First-principles data

According to RPBE, interstitial B in Nb (space group Im-3m) (remark: not checked against measurements) has a formation energy relative to the most stable B site of 0.00 eV.